DFT results

C substituting for N adjacent to C substituting for N in wurtzite aluminum nitride (P63mc) (charge +3, spin 1/2, about Cs symmetry, nucleus: N with 5 Al at 1.87 to 2.19 Å, 4.34 Å from the atom with the most spin) was studied in DD-PBE0 on HSE06 geometries, where its isotropic ¹⁴N hfcc equals 3.40 MHz, its nitrogen-14 anisotropic hyperfine parameter (A∥ − a)/2 equals 0.84 MHz, its e²Qq/h (¹⁴N) equals 1.09 MHz and its atomic spin population (Voronoi partitioning) equals 0.016 electrons.